First-principles data

According to B3LYP-D4/C-PCM with no outer waters, aqueous [Ru(C2O4)2(H2O)2]²⁻ (octahedral, singlet, ligand bound by 4 carboxyl O; ligand, in any protonation state: oxalate) has a shortest Ru–O(carboxyl) bond length of 2.085 angstrom, a largest distance from Ru to a coordinated carboxyl O atom of 2.106 angstrom and a Ru–OH2 bond length of 2.172 angstrom.